* Y2MnTe4 in R-3m: r²SCAN+rVV10 calculated minimum direct energy gap 1.51 eV
* rhombohedral Mg3Pd2In5 intermetallic in No. 166, non-spin-polarized: r²SCAN cell volume per atom 24 Å^3/atom
* MnFe4C3 in Cmcm, double counting: fixed, bands: pbesol, kelvin: 600: PBEsol+DMFT at 600 K with a fixed double counting minimum of the magnetic-ion character at the VBM and at the CBM (DMFT, 0 if gapless or if the gap is set by a wide band) 0.00 %
* orthorhombic molybdenum boride (Mo3B) in No. 63: r²SCAN+DMFT at 600 K with a fixed double counting minimum of the magnetic-ion character at the VBM and at the CBM (DMFT, 0 if gapless or if the gap is set by a wide band) 0.00 %